Calculated properties

Crystal, Symmetry, System, Method, Remark, Result
delta-WN, "P-6m2, hexagonal", -, rSCAN, -, density of states N(E) averaged over approximately EF ± 0.2 eV 0.486 states/eV per atom; mean Fermi speed 7.423 10⁵ m/s; relative energy vs. the wurtzite polymorph -32.96 meV atom⁻¹
KSr2AsBr2, P-6m2, on the lattice of KSr2AsI2, GW (G0W0 from LDA), -, calculated direct band gap 0.816 eV
trigonal ordered MoSe₁.₅Te₀.₅, "P-3m1, trigonal", -, r²SCAN, doubtful, electron band mass 0.63 mₑ
monoclinic Co₂NiCu, "Cm, monoclinic", -, MACE-MPA-0 (machine-learned potential), -, bulk modulus B 188 GPa
orthorhombic Li₂PbHfSe₄, "Pmm2, orthorhombic", -, PBEsol, doubtful, electron band mass 0.42 mₑ
monoclinic HfNb₅N₆, "C2/m, monoclinic", -, RPBE, doubtful: it includes the strain energy of another functional's geometry, E_f -1.17 eV per atom
trigonal InBP₂, "P3m1, trigonal", -, MACE-MPA-0 (machine-learned potential), -, lowest optical-branch frequency at the BZ center (negative for an imaginary mode) 87.03 cm^-1
cubic Pt₇Au, "Fm-3m, cubic", lattice fixed to that of Pt₇Cu, PBE, -, mean NN distance 2.778 Å; average Au-site bond length (12 nearest neighbors) 2.778 Å
tetragonal TiSiO₄, "I-4, tetragonal", -, MACE-MPA-0 (machine-learned potential), -, V/N 19.3 Å3/atom
CoAg3, Pmm2, -1.5% uniaxial strain along [100], PBEsol, -, density of states N(E) averaged over approximately EF ± 0.2 eV 0.962 states/eV per atom; degree of spin polarisation around EF -69.32 %; largest on-site spin moment 1.724 Bohr magnetons; E(ε) − E(0) 1.774 meV atom⁻¹; uniaxial stress (tension positive) -2.717 GPa
tetragonal KLaTi₂O₆, "P4/mmm, tetragonal", -, PBEsol, -, Hill-averaged shear modulus GH 113.0 GPa; E_VRH 282.9 GPa; single-crystal elastic constant C11 333.4 GPa; single-crystal elastic constant C12 109.9 GPa; single-crystal elastic constant C13 111.9 GPa
K2TaNbO6, Fm-3m, "-2.4% biaxial strain in the (001) plane, other dimensions held", PBE, -, E(ε) − E(0) 24.49 meV atom⁻¹; average in-plane stress (σxx + σyy)/2 (tensile > 0) -13.14 GPa